DFT results

We ran r²SCAN on a (110)-oriented surface of Heusler VCo2Ga (6.0 Å film) (remark: doubtful) and found that its density of states within about 0.2 eV of the Fermi level is 0.641 states/eV per atom, its spin polarisation near the Fermi level is -34.79 % and its largest spin moment on one atom is 1.419 μB.
When the neutral silver vacancy (4-fold site) in tetragonal Sr2MgAg3Bi4 [P-4m2] (30-atom cell) is calculated with r2SCAN+SOC, the density of states within about 0.4 eV of the Fermi level is 0.188 states/eV per atom.